[PBEsol] Mg3HgS2SeTe (Cm) (remark: doubtful): static εr = 10
[PBEsol] LiClF2 (C2/m): static εr = 19
[PBEsol] BeZn3S2Se2 (Cmm2), +1% (001) biaxial strain, out-of-plane dimension fixed: static εr = 9
[r2SCAN] magnesium orthosilicate (P-3m1), ε_[1-100] = -1.2%, uniaxial: static εr = 7 [experiment: unstrained Mg2SiO4 (forsterite, Pnma): static permittivity 6.22 (298 K)]
[r²SCAN+D3(BJ)-ATM] LiBiTi2O6 (P4mm): static εr = 37
[r2SCAN] SrSbO2Cl (Cmcm): static εr = 11
[PBEsol] PtSn3S7Se (R3m) (remark: doubtful): static εr = 14
[LDA] zinc-blende BeSe (F-43m): static εr = 8
[PBEsol] RbPtO6Cl (P312), ε_[0001] = +1%, uniaxial: static εr = 9
[PBEsol] SrZnO2 (R-3m): static εr = 7
[PBEsol] lithium tetraselenophosphate (P-43m): static εr = 4
[r²SCAN+D3(BJ)-ATM] K2CdTiO4 (I-4): static εr = 11
[PBEsol] KB3S5 (P1): static εr = 7
[r2SCAN] Mg2HfTiO6 (R3), ε_[0001] = -0.75%, uniaxial: static εr = 21
[r2SCAN] Sr4SbPBr2 (I-4m2), 2 GPa: static εr = 12
[PBEsol] RbScO2 (I-42d), 3 GPa: static εr = 8
[r2SCAN] LaTiTaO6 (P-31c), (0001) in-plane biaxial strain of -0.5%: static εr = 31 [experiment: unstrained LaTiTaO6 (aeschynite, Pnma): static permittivity 24.4 (ceramic, at microwave frequency)]
[PBEsol] Tl2LiAgThO4 (Cm): static εr = 15
[r2SCAN] Mg5SSe4 (I4/mmm), (001) in-plane biaxial strain of +0.75%: static εr = 20
[r2SCAN] scandium(III) sulfide (R-3c), (11-20) in-plane biaxial strain of +0.8%: static εr = 21
[PBEsol] ScSnIO6 (P312), (0001) in-plane biaxial strain of +1.2% (remark: doubtful): static εr = 37
[PBEsol] Cs2MgI2Cl2 (I4/mmm), ε_[100] = -0.75%, uniaxial: static εr = 9
[PBEsol] Zn2PN3 (Cmc21), -1% biaxial strain in the (010) plane: static εr = 11
[r2SCAN] BaFBr (Pnma): static εr = 6